Calculated properties

Compound; Space group; System; Theory; Volume [Å3/atom]
ordered Zr0.5Ti0.5Si; Pmm2, No. 25; -; PBEsol; 15.8
Cl5CsNiRb; Imm2, No. 44; -; PBEsol; 29.9
GePZr3; P1, No. 1; Cm order with 38% unlike pairs; r2SCAN; 20.2
GdY3Lu4O12; Pm; -; PBEsol; 13.3